DFT results

crystal & space group & method & total energy with respect to the diamond structure [meV atom⁻¹] \\
\hline
tetragonal Sn & P4$_{3}$2$_{1}$2 & GGA-PBEsol & 27.46 \\